First-principles data

Within r²SCAN+SOC, CaZrIr2 in P4/mmm, No. 123 is found to have a formation energy per atom of -0.69 eV per atom.

Within r²SCAN+D4, Zn6Te5O in Pm, No. 6 (remark: doubtful: it includes the strain energy of another functional's geometry) is found to have a formation energy per atom of -0.58 eV per atom.

Zn7S4Te3 in R3m was studied in r²SCAN+rVV10 (remark: doubtful: it includes the strain energy of another functional's geometry), where its formation energy per atom equals -0.74 eV per atom.

sodium hydrosulfide (NaHS) in P21/m, No. 11 was studied in LDA, where its formation energy per atom equals -0.80 eV per atom. Experimentally, NaHS (R-3m) has a formation enthalpy of -238.9 kJ/mol (298.15 K).

Within MS-PBEl, K2TlAsBr6 in R3 is found to have a formation energy per atom of -1.09 eV per atom.

Ca4NPTe in Cmcm, No. 63 was studied in r2SCAN, where its formation energy per atom equals -1.43 eV per atom.

La2C2N4IBr in Pm, No. 6 was studied in LDA (remark: doubtful: it includes the strain energy of another functional's geometry), where its formation energy per atom equals -1.30 eV per atom.

Within PBEsol, CsPdI3 in C2/m, No. 12 is found to have a formation energy per atom of -0.94 eV per atom.

Within PBEsol, Pt4Zn3Al in I4/mmm, No. 139 is found to have a formation energy per atom of -0.70 eV per atom.

SrAu2InSn in Imm2, No. 44 was studied in HSE06, where its formation energy per atom equals -0.48 eV per atom.

Within vdW-DF, LiYRhSb in F-43m is found to have a formation energy per atom of -0.79 eV per atom.

Li2AuBr in Fm-3m, No. 225 was studied in vdW-DF-cx, where its formation energy per atom equals -0.85 eV per atom.